DFT results

ErHf2Zr (space group Pmm2) was studied in DFT-PBEsol, where its formation enthalpy equals 0.05 eV/atom. Within DFT (r2SCAN), InAlS3 (space group R32, no. 155) (remark: doubtful: it includes the strain energy of another functional's geometry) is found to have a formation enthalpy of -0.97 eV/atom. Within WC, AgNiAsI (space group R3m, no. 160) (remark: doubtful: it includes the strain energy of another functional's geometry) is found to have a formation enthalpy of 0.01 eV/atom. TiTaCSi (space group R3m, no. 160) was studied in WC (remark: doubtful: it includes the strain energy of another functional's geometry), where its formation enthalpy equals -0.63 eV/atom. Hg3Zn (space group I4/mmm) was studied in PBE+D4, where its formation enthalpy equals 0.10 eV/atom. ordered TaAs0.5P0.5 (space group P-6m2, no. 187) was studied in DFT (r2SCAN), where its formation enthalpy equals -0.82 eV/atom. NaAgCl2 (space group P-3m1) was studied in DFT-PBEsol, where its formation enthalpy equals -1.12 eV/atom. Pb2BiNbO6 (space group Pmm2) was studied in MACE-MPA-0 (machine-learned potential) (remark: doubtful: it includes the strain energy of another functional's geometry), where its formation enthalpy equals -1.74 eV/atom. Ga3AlPSb3 (space group Cm, no. 8) was studied in DFT (r2SCAN) (remark: doubtful: it includes the strain energy of another functional's geometry), where its formation enthalpy equals -0.27 eV/atom. TiTa (space group Cmmm, no. 65) was studied in DFT-PBE (remark: doubtful: it includes the strain energy of another functional's geometry), where its formation enthalpy equals 0.08 eV/atom. Pt3SSe5 (space group P3m1, no. 156) was studied in optB88-vdW, where its formation enthalpy equals -0.39 eV/atom. ZrSi4Ge5 (space group I-4m2, no. 119) was studied in r2SCAN+SOC (remark: doubtful: it includes the strain energy of another functional's geometry), where its formation enthalpy equals 0.13 eV/atom. FeCoGa2 (space group P21, no. 4) was studied in DFT-PBEsol, where its formation enthalpy equals -0.18 eV/atom. KScSn2O6 (space group P4/mmm, no. 123) was studied in DFT (r2SCAN), where its formation enthalpy equals -2.05 eV/atom. hafnium germanate (space group C2/m, no. 12) was studied in DFT (r2SCAN), where its formation enthalpy equals -2.70 eV/atom. Within DFT-PBE, GeZn4O5 (space group R3m, no. 160) is found to have a formation enthalpy of -1.26 eV/atom. Within DFT-PBE, PrMn2C2 (space group Fddd) is found to have a formation enthalpy of -0.18 eV/atom. ZrNiGe2Si2 (space group C2, no. 5) was studied in DFT-PBEsol, where its formation enthalpy equals -0.19 eV/atom. ordered Al0.5Ga0.5As (space group P-3m1, no. 164) was studied in DFT (r2SCAN) (remark: doubtful: it includes the strain energy of another functional's geometry), where its formation enthalpy equals -0.06 eV/atom. Ga4Sb3As (space group P-43m) was studied in revPBE+D3(BJ) (remark: doubtful: it includes the strain energy of another functional's geometry), where its formation enthalpy equals -0.12 eV/atom. Within revPBE, Ni2PdSn (space group F-43m) is found to have a formation enthalpy of -0.17 eV/atom. Within DFT-PBEsol, SnZnTe2 (space group I4/mcm, no. 140) is found to have a formation enthalpy of 0.08 eV/atom. Within DFT-PBEsol, Ti2SnO (space group Cmmm, no. 65) is found to have a formation enthalpy of -1.30 eV/atom. Within PBE+D3, CaMgPCl (space group R3m, no. 160) (remark: doubtful: it includes the strain energy of another functional's geometry) is found to have a formation enthalpy of -1.51 eV/atom. Pt2Ni2GeSi3 (space group Pm) was studied in DFT-PBEsol, where its formation enthalpy equals -0.60 eV/atom. Ta3Nb3Ga4 (space group Amm2) was studied in MACE-MPA-0 (machine-learned potential), where its formation enthalpy equals -0.29 eV/atom. Within MACE-MPA-0 (machine-learned potential), MoIrAgCu (space group P3m1, no. 156) is found to have a formation enthalpy of 0.10 eV/atom. TiSnS4 (space group P3m1) was studied in DFT (r2SCAN) (remark: doubtful: it includes the strain energy of another functional's geometry), where its formation enthalpy equals -1.00 eV/atom. Within RPBE, CoNi7Si3Ge (space group Pm, no. 6) (remark: doubtful: it includes the strain energy of another functional's geometry) is found to have a formation enthalpy of -0.38 eV/atom. Within DFT (r2SCAN), BaCaHf2O6 (space group P4/mmm, no. 123) (remark: doubtful: it includes the strain energy of another functional's geometry) is found to have a formation enthalpy of -3.65 eV/atom. KLiTa2O6 (space group C2) was studied in DFT (LDA) (remark: doubtful: it includes the strain energy of another functional's geometry), where its formation enthalpy equals -3.01 eV/atom. MnVAs2 (space group P-3m1) was studied in DFT-PBEsol, where its formation enthalpy equals -0.36 eV/atom.